Task: estimate the optB88-vdW//rev-vdW-DF2 result for the reaction Hf(CH3O)(MeCp)2(CH2)* → Hf(CH3O)(MeCp)2* + CH2* on Hf/N-terminated HfN(100) (remark: the same calculation in rev-vdW-DF2 missed its lab check; only an estimate, as no saddle converged).
Answer: activation barrier from the adsorbed reactant 1.35 eV

Q: What does HSE06 on r²SCAN geometries give for Cd_B-doped cubic BN (F-43m) at 6.25% B-site occupancy (5.3×10^21 cm^-3) (non-SOC calculation, ordered array of neutral impurities, host at its undoped r2SCAN lattice constants) (remark: not checked against measurements; its carriers are neither clearly free nor bound)?
A: The shift of the conduction band edge on doping (aligned at the host's cores) is 0.321 eV, the spectral weight kept by the conduction band edge is 86 %, the share of the conduction band edge on Cd is 13 % and the spin splitting of the conduction band edge (minority minus majority) is 0.027 eV.

Q: What does PBEsol give for the band of the bend of OH bonded to Si (mixed with the Si-O stretch of OH bonded to Si; the lower in wavenumber of 2 such; one mode per cell) at the reacting site before the step O-HfCl3* + tBuOH → O-HfCl2(OtBu)* + HCl (earlier: HfCl4 binds at O-H and loses Cl as HCl) on hydroxylated (101) face of α-cristobalite SiO$_2$ with 4.9 OH nm⁻² present as single silanols (lateral cell size 1.6 nm²) (remark: not checked against measurements)?
A: The infrared intensity (per cell, field normal to the surface) is 85 km/mol.

Task: estimate the r²SCAN-D4/SMD//B3LYP-D4 result for the aqueous cleavage of the Si-N bond of Si(OH)3-NHSiH3 (a cluster model of silicon nitride) by OH⁻ (4 further explicit waters, etchant at 1 mol/L, associative path) (remark: this method missed its lab check).
Answer: Gibbs energy of the reactant complex relative to the separated reactants (25 °C) -22.7 kJ/mol, Gibbs energy of the first transition state relative to the separated reactants (Si-O forms and H transfer, 25 °C) 36.7 kJ/mol, Gibbs energy of the first intermediate relative to the separated reactants (adduct, 25 °C) 12.7 kJ/mol, Gibbs energy of the second transition state relative to the separated reactants (H transfer, 25 °C) 32.6 kJ/mol, Gibbs energy of the second intermediate relative to the separated reactants (adduct, 25 °C) 22.6 kJ/mol and Gibbs energy of the product complex relative to the separated reactants (25 °C) -51.7 kJ/mol